Ni5Pd3 (Cmmm) by EAM (force field) -> incompressibility 147 GPa
B2 TiCo (Pm-3m), Pt substituting for Ti, 1 in 16 by r2SCAN -> lattice parameter a 2.980 angstrom, mean distance between the dopant and its 8 nearest neighbours 2.688 angstrom, ΔV_atom/V_atom -0.795 %
Zr5Sb3Se (P6_3/mcm), substitutional phosphorus on the selenium site, 1 of 4 replaced by HSE06 -> substitutional energy -0.58 eV
WTa (Fd-3m), (311) face, 3.9-Å-thick slab by r2SCAN+rVV10 -> N(E) within ~0.2 eV of E_F 1.133 states/eV per atom
La4Ba3O9 (R3), substitutional sulfur on the oxygen site (site 3 of 3), 1 of 18 replaced by HSE06 -> computed largest gap near E_F 4.194 eV, computed electronic gap between occupied and empty levels 4.194 eV
LaAuInGa2 (Imm2), (100) surface, 6.5 Å film by PET-OMat-S (machine-learned potential) -> surface energy γ 0.77 J/m2
Mg2SnSiAs4 (I-4) by HSE12 -> average electron effective mass 0.15 m_e
IrPtNi2Al4 (I4mm), (100) surface, 6.1 Å film by r2SCAN -> surface energy γ 1.76 J/m2
InGeBr3 (R-3), (10-11) surface, 12.2 Å film by PBEsol -> CBM depth below vacuum 3.53 eV
ordered MoSe0.5Te1.5 (Cm), 2D sheet, thickness 1 layer by rVV10 -> average electron effective mass 0.66 m_e
Al3PdZr2 (P6_3/mmc), (10-10) face, 13.9-Å-thick slab by HSE06 (remark: doubtful: it includes the strain energy of another functional's geometry) -> surface energy γ 1.77 J/m2
V2ZnO6 (C2), substitutional palladium on the zinc site, 1 of 4 replaced by r2SCAN (remark: doubtful: it includes the strain energy of another functional's geometry) -> substitutional energy 2.52 eV
ordered CaSnAs0.5P0.5, (110)-oriented slab, around 12 Å in thickness by HSE06 -> N(E) within ~0.2 eV of E_F 0.216 states/eV per atom
In2Al5As6Sb (R3m), Si substituting for As (site 3 of 6), 16.7% Si by BLYP (remark: doubtful) -> net spin magnetic moment per cell 0.100 μB, maximum spin magnetic moment on a single atom 0.059 μB
ordered KIn0.5Ga0.5Te2 (I-4) by r2SCAN -> average electron effective mass 0.31 m_e
VMgO3 (Cmcm), substitutional nickel on the magnesium site, 1 of 6 replaced by PBEsol -> substitutional energy 4.66 eV